{"compound": "dissociation of adsorbed TiF3 into adsorbed TiF2 and F on the Si-terminated (111) surface of C54-phase TiSi2 with 8.8 preadsorbed Si atoms per nm²", "system": "supercell area of 1.36 nm²", "method": "rev-vdW-DF2", "remark": "this method missed its lab check on clean surfaces' barriers", "activation barrier from the adsorbed reactant [eV]": 0.55, "reverse activation barrier from the separately adsorbed products [eV]": 0.67, "energy of the transition state less that on the clean surface, both relative to the gas [eV]": 0.10}
{"compound": "Rh(CH3C(O)CHC(CH2)O)* → Rh* + CH3C(O)CHC(CH2)O* on Rh(111)", "method": "RPBE//rev-vdW-DF2", "activation barrier from the adsorbed reactant [eV]": 0.77}
{"compound": "loss of one F atom from adsorbed CF3C(O)O to the Ir(111) surface, leaving CF2C(O)O* and F*", "method": "rev-vdW-DF2", "remark": "this method missed its lab check; the barrier may be too low, as DFT didn't follow the whole path", "activation barrier from the adsorbed reactant [eV]": 1.44}
{"compound": "reaction P2* → 2 P* on Al-terminated θ-CuAl2(001)", "method": "rev-vdW-DF2", "remark": "this method missed its lab check; the surface itself rearranges", "activation barrier from the adsorbed reactant [eV]": 0.15}
{"compound": "the reaction AlI2* → AlI* + I* on Al-terminated Al3Ta(110)", "method": "RPBE//rev-vdW-DF2", "remark": "the top lies below the separated reactants or products", "activation barrier from the adsorbed reactant [eV]": 0.35}
{"compound": "loss of one H atom from adsorbed CH3C(CH3)OH to the Ru(0001) surface, leaving CH3C(CH2)OH* and H*", "method": "rev-vdW-DF2", "remark": "this method missed its lab check", "activation barrier from the adsorbed reactant [eV]": 0.47}
{"compound": "loss of one Cl atom from adsorbed AlClI2 to the Al/Ni-terminated NiAl(110) surface, leaving AlI2* and Cl*", "method": "r²SCAN+rVV10//rev-vdW-DF2", "remark": "the same calculation in rev-vdW-DF2 missed its lab check; a pose with a barely broken bond is lower", "activation barrier from the adsorbed reactant [eV]": 0.46}
{"compound": "cleavage of a bond to Cl in SiClN(C(CH3)(NCH3))(CH3)* forming SiN(C(CH3)(NCH3))(CH3)* and Cl* on NiSi(111) terminated by a mixed Ni/Si layer", "method": "optB88-vdW//rev-vdW-DF2", "remark": "the same calculation in rev-vdW-DF2 missed its lab check; the surface itself rearranges", "activation barrier from the adsorbed reactant [eV]": 0.17}
{"compound": "elementary step SiBrCl3* + * → SiBrCl2* + Cl* on Mo3Si(110) with Si termination", "method": "optB88-vdW//rev-vdW-DF2", "remark": "the same calculation in rev-vdW-DF2 missed its lab check; an adsorbed state has a lower form, perhaps behind a barrier; DFT didn't follow the whole path", "activation barrier from the adsorbed reactant [eV]": 0.22}
{"compound": "elementary step SiBrCl3* + * → SiBrCl2* + Cl* on tetragonal WSi2(112) with Si termination", "method": "rev-vdW-DF2", "remark": "this method missed its lab check; a lower path, on which other bonds change too, may exist", "activation barrier from the adsorbed reactant [eV]": 0.73, "energy of the transition state relative to the gas-phase reactant [eV]": 0.28}
{"compound": "CHNH* dissociation into CH* and NH* on the Al/Co-terminated CoAl(110) surface", "method": "rev-vdW-DF2", "remark": "this method missed its lab check", "activation barrier from the adsorbed reactant [eV]": 0.91}
{"compound": "the reaction cyclo[CH(SiH3)CHCHCHCH]* → (Cp)* + SiH3* on Si-terminated NiSi2(111)", "method": "optB88-vdW//rev-vdW-DF2", "remark": "the same calculation in rev-vdW-DF2 missed its lab check", "activation barrier from the adsorbed reactant [eV]": 1.39, "energy of the transition state relative to the gas-phase reactant [eV]": 0.02}
{"compound": "reaction Mo(CH3C(CH2)(CH3)N)((CH3)3CN)* → Mo((CH3)3CN)* + CH3C(CH2)(CH3)N* on Mo/N-terminated β-Mo2N(001)", "method": "rev-vdW-DF2", "remark": "this method missed its lab check; the program warned about an electronic state", "activation barrier from the adsorbed reactant [eV]": 1.52}
{"compound": "reaction HMe-amd* → Me-amd* + H* on Co/Si-terminated CoSi(100)", "system": "HMe-amd: N,N'-dimethylacetamidine, Me-amd: N,N'-dimethylacetamidinate", "method": "optB88-vdW//rev-vdW-DF2", "remark": "the same calculation in rev-vdW-DF2 missed its lab check", "activation barrier from the adsorbed reactant [eV]": 0.67, "energy of the transition state relative to the gas-phase reactant [eV]": -1.24}
{"compound": "P2* → 2 P* on the Si-terminated (111) surface of CoSi2", "method": "RPBE//rev-vdW-DF2", "remark": "the saddle has no imaginary mode on a rigid slab", "activation barrier from the adsorbed reactant [eV]": 0.39}
{"compound": "the reaction cyclo[C(CH3)(Si)CHCHCHCH]* → (MeCp)* + Si* on Si-terminated PtSi(011) (axes b < a < c)", "method": "RPBE//rev-vdW-DF2", "activation barrier from the adsorbed reactant [eV]": 0.68}
{"compound": "the reaction PH* → H* + P* on Al-terminated RuAl(100)", "method": "RPBE//rev-vdW-DF2", "activation barrier from the adsorbed reactant [eV]": 0.11}
{"compound": "the reaction Mo(cyclo[CCHCHCHCH])(CO)2(NO)* → Mo(CO)2(NO)* + cyclo[CCHCHCHCH]* on Mo(110)", "method": "rev-vdW-DF2", "remark": "this method missed its lab check; a ligand is bound by another atom than usual; the barrier may be far too high, as the path may not begin at the reactant's lowest pose; DFT didn't follow the whole path", "activation barrier from the adsorbed reactant [eV]": 2.87}
{"compound": "loss of one Cl atom from adsorbed SiCl(CH3)2 to the Cu(111) surface, leaving Si(CH3)2* and Cl*", "method": "RPBE//rev-vdW-DF2", "activation barrier from the adsorbed reactant [eV]": 0.40}
{"compound": "NH2N* dissociation into NH2* and N* on the N-terminated ε-TaN(10-11) surface", "method": "r²SCAN+rVV10//rev-vdW-DF2", "remark": "the same calculation in rev-vdW-DF2 missed its lab check", "activation barrier from the adsorbed reactant [eV]": 0.49}
{"compound": "the reaction Si2Cl6* → 2 SiCl3* on Si-terminated NbSi2(10-12)", "method": "optB88-vdW//rev-vdW-DF2", "remark": "the same calculation in rev-vdW-DF2 missed its lab check; the path may rise further; only an estimate, as no saddle converged", "activation barrier from the adsorbed reactant [eV]": 0.35, "energy of the transition state relative to the gas-phase reactant [eV]": -0.32}
{"compound": "loss of one Br atom from adsorbed ScBr3 to the Al/Sc-terminated Al3Sc(111) surface, leaving ScBr2* and Br*", "method": "RPBE//rev-vdW-DF2", "activation barrier from the adsorbed reactant [eV]": 0.76, "energy of the transition state relative to the gas-phase reactant [eV]": -1.22}
{"compound": "SiICH2CHCH2* → SiCH2CHCH2* + I* step on the Si-terminated IrSi(011) slab (axes b < a < c)", "method": "RPBE//rev-vdW-DF2", "activation barrier from the adsorbed reactant [eV]": 0.45}
{"compound": "reaction CH3Cl* → CH3* + Cl* on Si-terminated ZrSi2(021) (axes c < a < b)", "method": "RPBE//rev-vdW-DF2", "activation barrier from the adsorbed reactant [eV]": 0.46, "energy of the transition state relative to the gas-phase reactant [eV]": 0.55}